formula  case  method  remark  q_Bader(Hf) [e]  total net charge on the ligands (Bader) [e]  Hf atom outward displacement [Å]  shortest bond distance from the Hf atom to the surface [Å]  N_b(Hf–surface), remaining
HfF4(100) with one added HfF4 unit  added Hf atom (originally bonded to 6 F) carrying 3 HCOO (the surface has 3 F fewer), 1.52 nm² cell  r2SCAN+rVV10  -  2.87  -1.97  0.24  2.04  3
amorphous-state HfOF2  top Hf atom (originally bonded to 6 F) carrying 4 HCOO (the surface has 4 F fewer), 1.39 nm² surface cell  r2SCAN+rVV10  one site of one small amorphous model  2.86  -2.81  0.70  2.01  2